Calculated properties

| compound | system | functional | remark | result |
|---|---|---|---|---|
| AlN (space group P63mc) doped with 3.0×10²¹ cm⁻³ C (6.25% of the Al sublattice) | periodic array of neutral dopants, undoped r2SCAN lattice, site symmetry m, no SOC | HSE06 on r2SCAN geometries | not checked against measurements; other states lie between the host-like edges | theoretical doping-induced change in the separation of the host-like conduction and valence band edges -0.188 eV; theoretical gap between occupied and unoccupied bands of the doped supercell at the sampled k-points 2.250 eV |
| GaAlAs2 (P-4m2) at a substitutional S doping level of 1.4×10²¹/cm³ (6.25% of As positions) | neutral dopants arranged periodically in an ordered alloy, fixed undoped r2SCAN cell, without spin-orbit interaction | TASK on r2SCAN geometries | the same calculation in HSE06 missed its lab check | theoretical doping-induced change in the separation of the host-like conduction and valence band edges -0.031 eV |
| hexagonal SiC (4H, P6₃mc) containing 3.8×10²⁰ Al atoms/cm³ in place of 0.781% of the C atoms | periodically repeated neutral dopants, k site coordinated by 4 Si, r2SCAN lattice constants of the pristine host, site symmetry 3m, no SOC | LAK on r2SCAN geometries | not checked against measurements; another form is close in energy, and other methods may prefer it | theoretical doping-induced change in the separation of the host-like conduction and valence band edges 0.053 eV |
| InAlP2(P-4m2):O_P 3.12%, 6.8×10²⁰ cm⁻³ | neutral dopants arranged periodically in an ordered alloy, fixed undoped r2SCAN cell, without spin-orbit interaction | r²SCAN | not checked against measurements; other states lie between the host-like edges | theoretical doping-induced change in the separation of the host-like conduction and valence band edges 0.132 eV |
| AlP (F-43m) with Te replacing 3.12% of the P atoms (7.6×10²⁰ cm⁻³) | periodically repeated neutral dopants, lattice constants fixed at the undoped r2SCAN values, no SOC | LAK on r2SCAN geometries | the same calculation in HSE06 missed its lab check | theoretical doping-induced change in the separation of the host-like conduction and valence band edges -0.022 eV |
| Zn2SnO4 (P4122) with Ta/(Ta+Sn) = 6.25% (7.7×10²⁰ cm⁻³) | periodically repeated neutral dopants, lattice constants fixed at the undoped r2SCAN values, no SOC | r²SCAN | the same calculation in HSE06 missed its lab check | theoretical doping-induced change in the separation of the host-like conduction and valence band edges 0.068 eV |
| cubic SrTiO3 (Pm-3m) with La/(La+Sr) = 3.7% (6.2×10²⁰ cm⁻³) | periodically repeated neutral dopants, lattice constants fixed at the undoped r2SCAN values, no SOC | r²SCAN | the same calculation in HSE06 missed its lab check; forms that distort the whole host were lower | theoretical doping-induced change in the separation of the host-like conduction and valence band edges 0.071 eV |
| GaSb (F-43m) with Sn on 6.25% of the Ga sites (1.1×10²¹ cm⁻³) | periodic array of neutral dopants, at the undoped r2SCAN+rVV10 lattice, no spin-orbit coupling | HSE06 on r2SCAN geometries | this method missed its lab check | theoretical doping-induced change in the separation of the host-like conduction and valence band edges -0.048 eV |
| Fd-3m Ge_(1−x)Ti_x with x = 0.781% (3.4×10²⁰ substitutional Ti atoms per cm³) | periodic neutral impurities, r2SCAN lattice of the undoped host, spin-orbit coupling neglected, conduction band minimum taken at the L point | TASK on r2SCAN geometries | the same calculation in HSE06 missed its lab check; other states lie between the host-like edges; the band edge that is followed isn't the host's outermost in this method | theoretical doping-induced change in the separation of the host-like conduction and valence band edges 0.107 eV |
| γ-InSe (R3m) with Zn on 6.25% of the In sites (1.1×10²¹ cm⁻³) | bulk layered crystal, periodic array of neutral dopants, site beside 3 Se and 1 In (in its layer's lower half, along z), at the undoped r2SCAN+rVV10 lattice, site symmetry 3m, no spin-orbit coupling | TASK on r2SCAN+rVV10 geometries | the same calculation in HSE06 missed its lab check; another form is close in energy, and other methods may prefer it | theoretical doping-induced change in the separation of the host-like conduction and valence band edges -0.114 eV |
| AlSb (F-43m) with O on 1.56% of the Sb sites (2.7×10²⁰ cm⁻³) | periodic array of neutral dopants, at the undoped r2SCAN+rVV10 lattice, site symmetry 3m, no spin-orbit coupling | TASK on r2SCAN geometries | not checked against measurements; other states lie between the host-like edges | theoretical doping-induced change in the separation of the host-like conduction and valence band edges 0.018 eV |
| Br-doped 2H-MoSe2 (P63/mmc) with 2.08% of Se sites substituted (6.7×10²⁰ cm⁻³) | layered bulk, neutral dopants in a periodic supercell, undoped r2SCAN+rVV10 lattice parameters, without SOC | HSE06 on r2SCAN+rVV10 geometries | this method missed its lab check; its carriers are neither clearly free nor bound | theoretical doping-induced change in the separation of the host-like conduction and valence band edges -0.043 eV |
| InAlP2 (P-4m2) with 6.25% of the P sites occupied by Te (1.4×10²¹ cm⁻³) | neutral dopants arranged periodically in an ordered alloy, fixed undoped r2SCAN cell, without spin-orbit interaction | HSE06 on r2SCAN geometries | this method missed its lab check | theoretical doping-induced change in the separation of the host-like conduction and valence band edges -0.115 eV |
| SiGe (F-43m) with V replacing 1.56% of the Si atoms (3.7×10²⁰ cm⁻³) | neutral dopants arranged periodically in an ordered alloy, fixed undoped r2SCAN cell, without spin-orbit interaction | r²SCAN | the same calculation in HSE06 missed its lab check | theoretical doping-induced change in the separation of the host-like conduction and valence band edges 0.053 eV |
| ZnTe (F-43m) with I on 6.25% of the Te sites (1.1×10²¹ cm⁻³) | periodic array of neutral dopants, at the undoped r2SCAN+rVV10 lattice, no spin-orbit coupling | r²SCAN | the same calculation in HSE06 missed its lab check | theoretical doping-induced change in the separation of the host-like conduction and valence band edges 0.003 eV |
| 4H-SiC (P63mc) with Mg on 2.78% of the C sites (1.3×10²¹ cm⁻³) | periodic array of neutral dopants, site beside 4 Si (quasi-cubic), at the undoped r2SCAN lattice, site symmetry 1, no spin-orbit coupling | TASK on r2SCAN geometries | not checked against measurements; another form is close in energy, and other methods may prefer it; other states lie between the host-like edges | theoretical doping-induced change in the separation of the host-like conduction and valence band edges 0.282 eV |